Computed values

[LAK on r2SCAN geometries] In-Ga-Zn oxide (amorphous, 2:2:1 metal atomic ratio), Ga atom (bonded to 4 O at 1.80 to 1.89 Å), pristine structure from quench run 8 (remark: such values missed their lab check; a learned potential made the glass): quadrupole interaction constant C_Q of the ⁷¹Ga nucleus = 20.3 MHz
[HSE06 on r2SCAN geometries] amorphous InGaZnO4 of low density (5.24 g/cm³), Ga atom (bonded to 4 O at 1.80 to 1.90 Å), defect-free, quenched sample 3 (remark: such values missed their lab check; a learned potential made the glass): quadrupole interaction constant C_Q of the ⁷¹Ga nucleus = 20.1 MHz